DFT results

Formula  Symmetry  Functional  E_f [eV atom⁻¹]
SnPo  Fm-3m  r²SCAN+rVV10  -0.1